Computed values

m-HfO2(-111) with surface hydroxyls present as bridging OH (2.3 nm⁻²) and terminal OH (2.3 nm⁻²), reaction Ru(EtCp)2 → Ru(EtCp)* + EtCp* (Ru(EtCp)2 = bis(ethylcyclopentadienyl)ruthenium), 1.31 nm² cell; optB88-vdW//r2SCAN+rVV10 (remark: not checked against measurements); E(adsorbed products) − E(separated reactants), with the surface annealed: 0.65 eV
amorphous SiO2 with 4.1 OH/nm², (1,3-cyclohexadiene)(methylcyclopentadienyl)iridium adsorbed, 1.45 nm² cell; transition-state theory on rev-vdW-DF2//r2SCAN+rVV10 (remark: not checked against measurements; one patch of a glass that a learned potential made; the slab has a lower form); molecular desorption activation energy from the local Arrhenius slope at 250 °C: 0.88 eV; log10(k_des/s⁻¹) for molecular desorption at 150 °C: 7.4; log10(k_des/s⁻¹) for molecular desorption at 250 °C: 9.4; log10(k_des/s⁻¹) for molecular desorption at 350 °C: 10.8; log10(k_des/s⁻¹) for molecular desorption at 450 °C: 11.7
clean TiN(100), reaction [C8H17S]* + Ru(tmm)(CO)3 → [C8H17S]Ru(tmm)(CO)2* + CO (Ru(tmm)(CO)3 = tricarbonyl(trimethylenemethane)ruthenium) at a full inhibitor layer of 1-octanethiol (bound by OctSH → C8H17S* + ½ H2; 5.6 per nm²), less one molecule per cell,, 1.78 nm² cell, gas at 10 Pa; transition-state theory on r2SCAN+rVV10 (remark: not checked against measurements; from a constrained structure, not a true saddle; its electronic state is in doubt; the reference layer relaxed to a lower form; with estimated vibrations); Arrhenius Ea of the reaction from the adsorbed state at 250 °C: 3.22 eV; lg(A/s⁻¹) for the forward reaction of the adsorbed reactant, T = 250 °C: 11.3; log10[k(250 °C)/s⁻¹] for the adsorbed precursor state reacting: -19.7
W (110), bare, reaction C2H5S* → C2H5* + S* at a full inhibitor layer of diethyl disulfide (bound by Et2S2 → 2 C2H5S*; 2.7 per nm²), 1.48 nm² cell; optB88-vdW//r2SCAN+rVV10 (remark: r2SCAN+rVV10 missed its lab check on layers' densities and losses; the products may lie far above their lowest places); energy change of reaction, with the products still adsorbed: -0.70 eV
Ru(0001) with O adatoms occupying 25% of the hcp hollow sites in a (2×2) array, reaction MoO2Cl2 → MoO2Cl* + Cl* at a full inhibitor layer of aniline (bound by aniline → C6H6N* + ½ H2; 4.0 per nm²), 1.76 nm² cell; r2SCAN+rVV10 (remark: not checked against measurements; the inhibitors move aside, over an unknown barrier); adsorbed-product state energy with respect to the isolated reactants: 0.04 eV
Cu (110), bare, reaction Ru(EtCp)2 → C14H17Ru* + H* (by C-H scission; Ru(EtCp)2 = bis(ethylcyclopentadienyl)ruthenium), 1.08 nm² cell; optB88-vdW//r2SCAN+rVV10 (remark: r2SCAN+rVV10 missed its lab check on barriers); ΔE‡ relative to the separated reactants: -0.08 eV